| compound | space group | system | theory | remark | E_form [eV per atom] |
|---|---|---|---|---|---|
| Ca₂Pt₂In₃Sn | Cm | - | PBEsol | - | -0.7 |
| NbV₃Mo₂Si₄ | Amm2 | - | r2SCAN-L | doubtful: it includes the strain energy of another functional's geometry | -0.4 |
| HfTiMo₂N₂ | Imma | - | PBEsol | - | -1.2 |
| Pb₄Cd₂Te₅Se | C2/m | - | HSE06 | - | -0.5 |
| CuNi₂Au₃Ag₃In₆ | R3 | - | PET-OMat-S (machine-learned potential) | - | -0.1 |
| Zr₂N₂O | C2/m | - | BLYP | doubtful: it includes the strain energy of another functional's geometry | -2.3 |
| Fe₂Ge | P6̄2m | - | PBEsol | - | -0.1 |
| BaIr₈P₄ | I4/m | - | r2SCAN+SOC | doubtful: it includes the strain energy of another functional's geometry | -0.6 |
| BaNi₂Si | P6₃/mmc | - | OFR2 | doubtful: it includes the strain energy of another functional's geometry | -0.5 |
| Zn₄Si₃GeAs₈ | C2 | - | PBEsol | - | -0.1 |
| Fe2HfF8 | I-42m | - | HSE06 | - | -3.2 |
| CuTa2O6 | P-1 | - | WC | doubtful: it includes the strain energy of another functional's geometry | -2.3 |
| Sc6Fe3Zn3B2C | C2/m | - | r2SCAN | - | -0.3 |
| Ga₄Se₄TeS | Pmm2 | - | PBEsol | - | -0.5 |
| PtNi₂Cu₄ | R3m | - | PET-OMat-S (machine-learned potential) | - | 0.0 |
| BaPdSi₃ | I4mm | - | PBEsol | - | -0.6 |
| La3Rh2In3 | P-62m | - | WC | doubtful: it includes the strain energy of another functional's geometry | -0.6 |
| HfNbAu | P4/nmm | - | MS0 | doubtful: it includes the strain energy of another functional's geometry | -0.4 |
| Y6MgZn3Ga2 | Cm | - | PBEsol | - | -0.4 |
| Ga2TeSe | Pnma | sheet, 1 layer | r2SCAN+rVV10 | doubtful: it includes the strain energy of another functional's geometry | -0.5 |
| Y₅RuIr₄ | P4/mmm | - | LDA | doubtful: it includes the strain energy of another functional's geometry | -0.7 |
| Zn₂CdS₃ | Cmc2₁ | - | PBEsol | - | -0.8 |
| Cd2SnPbP3Sb | P1 | - | HSE06 | doubtful: it includes the strain energy of another functional's geometry | 0.0 |
| Sc₃ZnAl₃Ge₂ | P6̄2m | - | HSE06 | doubtful: it includes the strain energy of another functional's geometry | -0.6 |
| TiMoSe₄ | C2/m | - | rVV10 | - | -0.7 |
| Y₂ScGe₂ | P4/mbm | - | SevenNet-0 (machine-learned potential) | - | -0.9 |
| Ca2Pd3 | P4/mbm | - | r2SCAN | - | -0.6 |
| NbRuCoAg | Pmmm | - | PET-OMat-S (machine-learned potential) | - | 0.1 |
| Ca3InO | Pm-3m | - | PBEsol | - | -1.5 |
| MnFe₇Pd₆Ni₂ | C2 | - | HSE06 | doubtful: it includes the strain energy of another functional's geometry | -0.3 |
| CdGePAs | Cc | - | SevenNet-0 (machine-learned potential) | - | -0.1 |
| Al2AsSb | Pm | - | MACE-MPA-0 (machine-learned potential) | - | -0.3 |